In experiments on NbYO4 (I41/a), the density is 5.7 g/cm³ (fergusonite, tetragonal, natural mineral).
Q: What does DFT (r2SCAN) give for tetragonal NbYO4?
A: The crystal density is 5.50 g cm⁻³, the signed distance to the hull of all other phases (positive above) is -110 meV/atom and the crystal binding energy relative to isolated atoms is 7.11 eV per atom.